intermetallic WCuAl4 [P4/mmm]
functional: GGA-PBEsol
resistivity times mean free path, ρλ (along c): 15.47 10⁻¹⁶ Ω m²

intermetallic BaAgZn2Ga [Imm2]
functional: r2SCAN meta-GGA
density of states within about 0.2 eV of the Fermi level: 0.425 states/eV per atom
Drude plasma energy (mean over directions): 4.257 eV
resistivity times mean free path, ρλ (mean over directions): 20.09 10⁻¹⁶ Ω m²

Rb3LaF6 [C2/m]
functional: GGA-PBEsol
formation energy: -3.26 eV/atom

hafnium vanadium iridium oxide Hf2VIrO8 [Cmm2]
functional: HSE06 hybrid DFT
calculated band gap: 1.07 eV

MgNb2Rh3 [P4/mmm]
functional: PET-OMat-S (machine-learned potential)
elastic constant C44: 78.71 GPa
Poisson's ratio (Hill average): 0.335
longitudinal speed of sound in a polycrystal: 5.106 km/s
transverse speed of sound in a polycrystal: 2.546 km/s
elastic Debye temperature: 338.8 K

NSe [C2/c], at 0.5 GPa
functional: rVV10
remark: without LO-TO splitting
highest zone-center phonon: 746 cm-1

In4N2PAs [P3m1]
functional: r2SCAN meta-GGA
remark: without LO-TO splitting
highest zone-center phonon: 530 cm-1

PtTiS2Te2 [P3m1], on the lattice of SnPtS2Te2
functional: DFT-LDA
calculated band gap: 0.00 eV